Simulation summary

## monoclinic Co2IrTiSi4 in Pm, monoclinic, at 16 GPa
PBEsol results
atomic volume: 11.5 Å3/atom

## orthorhombic Mo2W2Nb in Fmm2, orthorhombic, biaxial ε∥ = -1.5%, (001) plane
rSCAN results
D(E) averaged from about 0.2 eV below to about 0.2 eV above EF: 0.438 states/eV per atom

## Zr2TiGeO8 in Cm
r2SCAN results
atomic volume: 13.2 Å3/atom

## ordered Hf0.5Zr0.5S2, 2D slab, uniaxially strained in-plane by +2%, normal to a shortest lattice vector
optB88-vdW results
mh* (harmonic average over directions): 0.257 m0
energy relative to the unstrained structure: 3.805 meV atom⁻¹
uniaxial stress (tension positive): 1.576 N/m

## trigonal Gd2O2Se (gadolinium oxyselenide) in P-3m1, trigonal
PBE+U results
largest atomic spin magnetic moment: 6.842 Bohr magnetons

## CsCl-type nickel monoaluminide, biaxial ε∥ = -1.6%, (110) plane
PBEsol results
ρ: 6.194 g cm⁻³
mean NN distance: 2.440 Å
shortest Al nearest-neighbour distance: 2.440 Å
distance from Al to its farthest first-shell neighbor: 2.484 Å
lattice strain perpendicular to the (110) planes: 1.107 %
lab value: unstrained NiAl (Pm-3m): density = 5.86 g/cm³

## rhombohedral barium titanate in R3m, rhombohedral, -1% axial strain in the [0001] direction
GW (G0W0@PBEsol) results
theoretical minimum direct band gap: 4.581 eV
lab value: unstrained BaTiO3 (tetragonal, P4mm): smallest direct gap = 3.05 eV (single crystal, 298 K, from k^2 extrapolation, optical absorption edge)

## ZrS2 in Pca21
HSE06 results
theoretical bandgap: 1.78 eV
lab value: ZrS2 (phase not stated): band gap = 1.68 eV (indirect)

## monoclinic SnPb2SeTe2 in Cm, monoclinic
r2SCAN results
electron effective mass: 0.17 m0

## monoclinic NbV2TiO8 in Pm, monoclinic
PW91 results
D(E) averaged from about 0.4 eV below to about 0.4 eV above EF: 0.328 states/eV per atom
near-EF spin polarization: 41.67 %
largest atomic spin magnetic moment: 1.251 Bohr magnetons

## hexagonal WSnS2Se2 in P-6m2, hexagonal
LDA+SOC results
density of states at the Fermi level: 0.289 states/eV per atom

## CoCu in Pm-3m
PW91 results
theoretical bandgap: 0.00 eV